DFT results

1. Ag2 Ca6 Sb1 Te9 (P-31m): r²SCAN formation energy -1.2 eV per atom